Computed values

Formula & Space group & System & Functional & Result \\
\hline
La2ScAlO6 & P4/mmm, #123 & at 2 GPa & PBE & volume 12.1 Å^3/atom \\
aluminum niobate & I-4m2, #119 & at the lattice parameters of ScNbO4 & PBEsol & compression modulus 104 GPa \\
Li5HfP3 & C2/c, #15 & - & PBEsol & volume 17.3 Å^3/atom \\
InAl2P3 & Cmc21, #36 & (001)-plane biaxial strain: -1.5% & PBE & volume 22.0 Å^3/atom \\
Sr2CoTeO6 & I4/m, #87 & - & WC & total magnetic moment per atom 0.30 μB/atom \\
indium(III) telluride & - & 2D sheet, +1.5% equibiaxial in-plane strain & r2SCAN+D3(BJ) & calculated energy band gap 0.00 eV \\
Hf3TiO8 & I-42m, #121 & - & B3LYP & calculated energy band gap 5.21 eV \\
GeInSbTe4 & I-4m2 & - & PBE & calculated energy band gap 0.00 eV \\